YAu4Sn (P4/mmm), (101) surface, 13.5 Å film | HSE06 | computed energy band gap 0.00 eV
ordered Hg$_{0.6}$Zn$_{0.4}$Te(100) surface (C2, #5), 15.0 Å thin film | HSE06 | computed energy band gap 1.59 eV
ordered Mg$_{0.4}$Zn$_{0.6}$S$_{0.6}$Te$_{0.4}$(11-20) surface (R3m, #160), 8.2 Å thin film | WC | computed energy band gap 2.35 eV
Bi2STeI2 (Pm), sheet, 1 layer | HSE06+D3 | computed energy band gap 2.04 eV
Zn2Cu4Ge2S4Te3Se (P1) | HISS+SOC | computed energy band gap 1.41 eV
YZn$_{2}$Ga, (10-10) film, approximately 7 Å thick, indexed in the ordered unit cell, with Dy on the outermost Y sites | r2SCAN | computed energy band gap 0.00 eV
NiAs-type BaO (P63/mmc), (10-10) surface, 9.7 Å film | HSE06 | computed energy band gap 1.73 eV; vs measured: bulk BaO (phase not stated): band gap 3.8 eV (123 to 303 K)
FeBi$_{2}$F$_{8}$ (C2/m, #12) | HSE06 | computed energy band gap 3.15 eV
BiSb$_{2}$GaTe$_{6}$ (Cm, #8) | PBEsol+D3(BJ) | computed energy band gap 0.29 eV
Ba$_{2}$OsH$_{6}$(111) surface (Fm-3m, #225), 18.4 Å thin film | HSE06 | computed energy band gap 2.46 eV
ZnAl$_{3}$(110) surface (P4/mmm, #123), 4.0 Å thin film | HSE06 | computed energy band gap 0.00 eV
VSn(10-11) surface (P6/mmm, #191), 7.6 Å thin film | SCAN+rVV10 | computed energy band gap 0.00 eV